DFT results

crystal & symmetry & system & method & remark & magnetization M [μ_B/atom] \\
\hline
LiFeC$_2$O$_6$ & R32, #155 & - & PBE+U & - & 0.50 \\
CsKMnF$_6$ & Cmcm, #63 & - & PBE+U & - & 0.33 \\
Cr2ZrTiN4 & Pmm2 & - & PBEsol & - & 0.53 \\
CdMn$_2$SnO$_6$ & P-3m1, #164 & - & LDA & - & 0.77 \\
FeMnPdNi & Pmmm, #47 & in the FePtPdNi lattice & PBE & - & 1.88 \\
Ba$_2$CoBiO$_6$ & I4/mmm, #139 & - & r2SCAN & - & 0.00 \\
VMoSe$_4$ & P-6m2, #187 & P = 6 GPa & LDA & - & 0.00 \\
La2FeAlO6 & R-3 & +1.5% biaxial strain in the (0001) plane, other dimensions held & PBE & not the ground state & 0.50 \\
Mg4MnO5 & P3m1 & - & r2SCAN & - & 0.50 \\
Pb$_2$V$_2$Te$_5$ & P-3m1, #164 & - & rVV10 & - & 0.46 \\
FeZnTe2 & R3m & - & LDA & not the ground state & 0.75 \\
Fe$_2$CoPdB$_2$ & Pma2, #28 & - & PBEsol & - & 0.82 \\